We ran optB88-vdW//r2SCAN+rVV10 on the reaction MoOCl4 → MoOCl3* + Cl* at a full inhibitor layer of aniline (bound by aniline → C6H6N* + ½ H2; 2.6 per nm²), less one molecule per cell, on clean Mo(110) (surface cell area 1.54 nm²) (remark: not checked against measurements) and found that its transition-state energy (relative to the separated reactants) is -5.34 eV and its activation barrier (from the adsorbed state) is 0.22 eV.

We ran ωB97M-V//r2SCAN+rVV10 on atomic Cl adsorbed on bare hexagonal La2O3(0001) (coverage 0.83 per nm²) (remark: not checked against measurements) and found that its adsorption energy (negative if bound) is -1.45 eV and its adsorption energy (against half a free Cl2 molecule) is -0.20 eV.

We ran r2SCAN+rVV10 on PH3 adsorbate on a clean TiSi2(001) substrate (C54 phase) (adsorbed without dissociation, 0.64/nm²) (remark: the thin slab distorts; the surface is metastable, as it has a lower form; at best metastable, as a reacted form is lower in r2SCAN+rVV10) and found that its shortest bond from adsorbate P to surface Ti is 2.58 Å and its largest change in P-H bond length on adsorption is -0.006 Å.

When the gas-phase abstraction Ru(EtCp)(dmpd) + OH → Ru(CH3C(CH2)CHC(CH2)CH2)(EtCp) + H2O (dmpd: 2,4-dimethylpentadienyl) is calculated with ωB97M-V//ωB97X-D3(BJ) (remark: this method missed its lab check on activation energies; part of the path wasn't followed, so the barrier may be higher), the activation enthalpy at 298 K (from separated reactants, doublet path) is -17.0 kJ/mol.

When F on O's site in a stack of orthorhombic Hf0.5Zr0.5O2 between W(001) electrodes (2.2 Å from the electrode's outer plane at interface 2, at a site bonded to 1 W + 2 Zr, 7.5×10¹³ per cm²) is calculated with LAK (remark: one site in one model), the number of Bader electrons that the electrode gains from the defect is 0.27 and the Bader charge of the F atom is -0.82 e.

When the gas-phase reaction SiMe3(NHtBu) → SiMe3(NH2) + Me2C=CH2 is calculated with transition-state theory on ωB97M(2)//PBE0-D3(BJ) (remark: not checked against measurements), the log10 of the high-pressure rate constant in s⁻¹ (200 °C) is -19.7, the log10 of the high-pressure rate constant in s⁻¹ (300 °C) is -13.9 and the log10 of the high-pressure rate constant in s⁻¹ (400 °C) is -9.8.

We ran r2SCAN + dilute-defect thermodynamics on Al on the Ca site in CaAl4 (I4/mmm) (remark: not checked against measurements) and found that its effective formation energy at low temperature (stoichiometric crystal) is 1.13 eV.

We ran optB88-vdW//r2SCAN+rVV10 on methylsilane adsorbed on (110) face of silicon in which every outermost atom carries one hydrogen atom (surface cell area 1.25 nm²) (remark: not checked against measurements) and found that its molecular adsorption energy (negative if bound) is -0.29 eV.

When a Cl atom (in ClSi; bonded to Si) of reacted Si2Cl6 (split into Cl3Si2 (on Ru) and 3 × Cl (on Al and Ru)) on clean RuAl(110) (adsorbed at a surface density of 1.00 × 10¹⁴ per cm²) is calculated with RPBE ΔSCF on r2SCAN+rVV10 geometries (remark: its lab check passed, but had no case like this; other products may be lower), the core-level Cl 2p3/2 binding energy (from the Fermi level, calibrated to one measured line) is 199.40 eV.

We ran ωB97M-V/SMD//B3LYP-D4 on Si-Si bond cleavage in Si(SiH3)2(OH)-SiH3 (a cluster model of silicon) by F⁻ in aqueous solution (no further explicit waters, etchant at 1 mol/L, associative path) (remark: this method missed its lab check; the change with temperature is unreliable; with so few waters the separated reactants lie too high, so the etchant seems too reactive) and found that its Gibbs energy barrier at 80 °C (largest rise from the reactants or any minimum reached first) is 27.7 kJ/mol and its log10 of the Eyring rate per bond in s⁻¹ (80 °C, 1 mol/L of etchant) is 8.8.

When the reaction CHCHC* → C2H2* + C* on Pt(111) is calculated with harmonic transition-state theory on optB88-vdW//rev-vdW-DF2 (remark: the same calculation in rev-vdW-DF2 missed its lab check on barriers), the log10 of the forward rate constant in s⁻¹ (200 °C) is 0.2, the log10 of the forward rate constant in s⁻¹ (300 °C) is 2.5, the log10 of the forward rate constant in s⁻¹ (400 °C) is 4.1 and the log10 of the backward rate constant in s⁻¹ (300 °C, per site at unit coverages) is 1.4.

When the gas-phase dissociation SbH2(vinyl) → SbH(vinyl) + H is calculated with PBE0-D3(BJ)//ωB97X-D3(BJ) (remark: not checked against measurements), the bond dissociation energy at 0 K is 2.62 eV.